Crystal	Space group	Case	Functional	Remark	Result	observed
Nb2 Sc1 Si2	P4/mbm	-	PET-MAD-S 1.6 (machine-learned potential)	-	ΔEf -0.77 eV per atom	-
AlGaSe5	I-4	at 2 GPa	PET-OMAD-S (machine-learned potential)	-	volume per atom 22.2 Å3/atom	-
CaAu5Zn	I-4m2	-	GGA-PBEsol	-	resistivity ρ at 300 K 17.9 μΩ-cm	-
rock-salt GaN	Fm-3m	+1.5% (110) biaxial strain	HSE	-	density ρ 7.285 g/cm3; mean distance to the closest neighbouring atom 2.114 Å; minimum distance from N to its nearest neighbors 2.114 Å; first-shell N bond distance (max.) 2.136 Å; ε⊥ (normal to the (110) plane) -0.620 %	unstrained GaN (wurtzite, P63mc): density 6.1 g/cm³ (300 K)
Hf3 P4 Sc1 Ti4	I4mm	-	GGA-PBEsol	without LO-TO splitting	highest-frequency Γ mode without LO–TO splitting 397 cm⁻¹	-
Au2 Cd1 Sn1	Pm	in the unit cell of MgAu2Sn	HSE12	-	density of electronic states g(E) within roughly 0.2 eV on either side of the Fermi level 0.257 states/eV per atom; ⟨vF⟩ 10.84 10⁵ m/s	-
Sn2PbSi	I-42d	+1% uniaxial strain along [110]	r2SCAN+SOC	-	calculated bandgap energy 0.00 eV	-
δ-Al3Ni2	-	uniaxial strain ∥ [11-20]: -2%	HSE	without LO-TO splitting	highest-frequency Γ mode without LO–TO splitting 383 cm⁻¹	-
Mo2 Pd1 Si3	Amm2	-	GGA-PBEsol	-	min. optical phonon freq. at Γ (imag. as negative) 34.29 cm⁻¹	-
Ni1 Pd1 Pt8	P4/m	+1.6% (001) biaxial strain	CHGNet 0.3.0 (machine-learned potential)	-	min. optical phonon freq. at Γ (imag. as negative) 53.13 cm⁻¹	-
Ag1 S2 Y1	P-3m1	-	GGA-PBEsol	-	calculated minimum direct band gap 1.261 eV	-
Mn3Co4Sn	I4/mmm	-	GGA-PBEsol	-	calculated bandgap energy 0.00 eV	-
Ga2 N1 Ti6	I4/mmm	-	DFT-LDA	-	density of electronic states g(E) within roughly 0.2 eV on either side of the Fermi level 1.262 states/eV per atom	-
Cl1 F3 Pd1 Rb2	Amm2	-	r²SCAN	-	calculated bandgap energy 1.96 eV	-
La2 O3	Pbcn	-	r²SCAN	-	calculated minimum direct band gap 4.438 eV	La2 O3 (C-form, Ia-3): optical gap 5.6 eV (film, onset of strong absorption, UV absorption edge)
ordered GaSe0.75S1.25	P1	-2.4% (001) biaxial strain	DFT-LDA	-	strain energy 6.061 meV/atom; mean in-plane normal stress in the tension-positive convention -1.965 GPa	-